{"formula": "monoclinic HfO2", "sg": "P21/c", "case": "vanadium (V, which isn't a vacancy) on Hf's site, charge 0, spin 1/2, about C1 symmetry, nucleus: O with 1 V at 1.88 Å and 2 Hf at 2.10 to 2.17 Å, 1.88 Å from the atom with the most spin", "xc": "HSE06", "smallest-magnitude principal value of the ¹⁷O hyperfine tensor [MHz]": -3.54, "intermediate-magnitude principal value of the ¹⁷O hyperfine tensor [MHz]": 8.77, "¹⁷O A-tensor eigenvalue of largest magnitude [MHz]": 13.2, "core-polarization contribution to the ¹⁷O isotropic hyperfine coupling constant [MHz]": -2.02}
{"formula": "baddeleyite (zirconium dioxide)", "case": "Tc_Zr center, charge 0, spin 3/2, about C1 symmetry, nucleus: O with 1 Tc at 1.94 Å and 2 Zr at 2.07 to 2.18 Å, 1.94 Å from the atom with the most spin", "xc": "HSE06", "smallest-magnitude principal value of the ¹⁷O hyperfine tensor [MHz]": -4.41, "intermediate-magnitude principal value of the ¹⁷O hyperfine tensor [MHz]": 5.60, "¹⁷O A-tensor eigenvalue of largest magnitude [MHz]": -5.88, "core-polarization contribution to the ¹⁷O isotropic hyperfine coupling constant [MHz]": 3.82}
{"formula": "alpha-Al2O3", "sg": "R-3c", "case": "Cl on O's site next to Mg on Al's site, charge +1, spin 1/2, about C1 symmetry, nucleus: O with 4 Al at 1.89 to 2.08 Å, 2.37 Å from the atom with the most spin", "xc": "HSE06", "remark": "this charge is never the stable one", "smallest-magnitude principal value of the ¹⁷O hyperfine tensor [MHz]": 7.38, "intermediate-magnitude principal value of the ¹⁷O hyperfine tensor [MHz]": 7.52, "¹⁷O A-tensor eigenvalue of largest magnitude [MHz]": -119, "core-polarization contribution to the ¹⁷O isotropic hyperfine coupling constant [MHz]": 35.5}